According to RPBE, BAs in F-43m (under a constant hydrostatic pressure of 4 GPa, in shear on (111) along [11-2], other stresses relaxed, stress and strain counted from the hydrostatic state) (remark: not checked against measurements; another distortion may set in much earlier) has an ideal shear strength (first peak of the true stress) of 18.5 GPa and an engineering shear strain at the peak stress of 42 %.
At the GGA-PBEsol level, InAs in F-43m (in shear on (111) along [1-10], other stresses relaxed) (remark: the same calculation in r2SCAN missed its lab check) shows an ideal shear strength (first peak of the true stress) of 3.67 GPa.
At the r²SCAN level, NbN in Fm-3m (in shear on (110) along [001], other stresses relaxed) (remark: this method missed its lab check; in r2SCAN the structure is unstable, or nearly so, even before it's strained; another distortion may set in much earlier; earlier instabilities weren't tested; the crystal gives way abruptly) shows an ideal shear strength (first peak of the true stress) of 61.4 GPa.
According to RPBE, MoSi2 in P6222 (C40 structure, in shear on (0001) along [-12-10], other stresses relaxed) (remark: the same calculation in r2SCAN missed its lab check; treated as a metal, though r2SCAN gives it a small gap) has an ideal shear strength (first peak of the true stress) of 23.2 GPa.
According to GGA-PBEsol, BeSe in F-43m (in shear on (111) along [1-10], other stresses relaxed) (remark: the same calculation in r2SCAN missed its lab check) has an ideal shear strength (first peak of the true stress) of 9.55 GPa.
At the r²SCAN level, SiC in F-43m (in shear on (001) along [100], other stresses relaxed) (remark: this method missed its lab check; the crystal gives way abruptly) shows an ideal shear strength (first peak of the true stress) of 67.6 GPa.
According to r²SCAN, Co in P63/mmc (under a constant hydrostatic pressure of 4 GPa, in shear on (0001) along [1-100], other stresses relaxed, stress and strain counted from the hydrostatic state) (remark: not checked against measurements; this functional wrongly puts hcp cobalt above fcc, which may make its peak early) has an ideal shear strength (first peak of the true stress) of 4.12 GPa and an engineering shear strain at the peak stress of 8.3 %.
According to r²SCAN, CoAl in Pm-3m (in shear on (112) along [-1-11], other stresses relaxed) (remark: this method missed its lab check) has an ideal shear strength (first peak of the true stress) of 14.1 GPa and a ratio of the ideal strength to the shear modulus of 0.113.
At the GGA-PBEsol level, CdTe in F-43m (in shear on (110) along [001], other stresses relaxed) (remark: the same calculation in r2SCAN missed its lab check) shows an ideal shear strength (first peak of the true stress) of 4.73 GPa.
At the HSE06 on r²SCAN geometries level, BaF2 in Fm-3m (fluorite-type structure, in shear on (001) along [110], other stresses relaxed) (remark: the same calculation in r2SCAN missed its lab check; in r2SCAN an instability sets in before the peak) shows an ideal shear strength (estimated at r2SCAN's peak strain) of 5.03 GPa.
At the GGA-PBEsol level, FeAl in Pm-3m (in shear on (110) along [001], other stresses relaxed) (remark: the same calculation in r2SCAN missed its lab check; in r2SCAN an instability sets in before the peak) shows an ideal shear strength (first peak of the true stress) of 23.0 GPa.
At the r²SCAN level, an ordered alloy with Sc on 1 of 4 Ga sites in GaN in P63mc (wurtzite structure, neutral Ga3ScN4 cell of symmetry P3m1, Sc fills whole (0001) planes, in shear on (10-10) along [-12-10], other stresses relaxed) (remark: not checked against measurements; a metastable form, as the cell has a lower one with no load; earlier instabilities weren't tested) shows an ideal shear strength (first peak of the true stress) of 13.7 GPa, an engineering shear strain at the peak stress of 23.1 % and a change in the ideal shear strength from the pure host's of -33.6 %.
At the r²SCAN level, Ni in Fm-3m (in shear on (001) along [110], other stresses relaxed) (remark: the same calculation in PBEsol missed its lab check; in PBEsol an instability sets in before the peak) shows an ideal shear strength (first peak of the true stress) of 19.2 GPa.
According to GGA-PBEsol, an ordered alloy with Be on 1 of 8 In sites in InP in F-43m (neutral In7BeP8 cell of symmetry F-43m, in shear on (111) along [11-2], other stresses relaxed) (remark: not checked against measurements; earlier instabilities weren't tested) has an ideal shear strength (first peak of the true stress) of 4.17 GPa, an engineering shear strain at the peak stress of 35 % and a change in the ideal shear strength from the pure host's of 4.8 %.
At the HSE06 on r²SCAN geometries level, an ordered alloy with Ga on 1 of 16 Ge sites in Ge in Fd-3m (neutral Ge15Ga cell of symmetry F-43m, in shear on (111) along [11-2], other stresses relaxed) (remark: not checked against measurements; a rough estimate, from a coarse k-mesh; earlier instabilities weren't tested) shows an ideal shear strength (estimated at r2SCAN's peak strain) of 6.16 GPa.
At the HSE06 on r²SCAN geometries level, SiO2 in P41212 (α-cristobalite structure, in shear on (010) along [100], other stresses relaxed) (remark: the same calculation in r2SCAN missed its lab check; in r2SCAN an instability sets in before the peak) shows an ideal shear strength (estimated at r2SCAN's peak strain) of 17.3 GPa.